monoclinic HfO2 (space group P21/c), Ba on Hf's site next to interstitial Cu, charge 0, spin 1/2, about C1 symmetry, nucleus: Cu with 4 O at 1.90 to 1.93 Å and 2 Hf at 2.55 to 2.56 Å, part of the defect and with the most spin by r²SCAN on HSE06 geometries (remark: transition-metal guests' couplings missed their lab check; the orbital term is left out, and may be large) -> anisotropic part (A∥ − A$_{iso}$)/2 of the ⁶³Cu hyperfine interaction -222 MHz